Calculated properties

optB88-vdW//rev-vdW-DF2 run on Langmuir–Hinshelwood step RuOF4* + Si(CH3)3* → RuOF3* + SiF(CH3)3* on Ru(0001) (remark: the same calculation in rev-vdW-DF2 missed its lab check; no saddle, as the path falls straight to the products; further bonds break past the saddle) finished: peak energy of the proposed reaction pathway with respect to the separately adsorbed reactants = 0.18 eV
rev-vdW-DF2 run on AlI* + H* → Al* + HI* on the Cu(111) surface (remark: this method missed its lab check; no saddle, and the path may rise further; the top lies below the separated reactants or products) finished: peak energy of the proposed reaction pathway with respect to the separately adsorbed reactants = 1.76 eV
r²SCAN+rVV10//rev-vdW-DF2 run on NH3(ad) + F(ad) → NH2(ad) + HF(ad) on IrSi(011) (Si termination, b < a < c) (remark: the same calculation in rev-vdW-DF2 missed its lab check; no saddle was found on the path; the top lies below the separated reactants or products) finished: peak energy of the proposed reaction pathway with respect to the separately adsorbed reactants = 1.71 eV
RPBE//rev-vdW-DF2 run on the reaction IrH* + H* → Ir* + H2* on Ir(111) (remark: probably too high; no saddle, and the path may rise further; the top lies below the separated reactants or products) finished: peak energy of the proposed reaction pathway with respect to the separately adsorbed reactants = 0.87 eV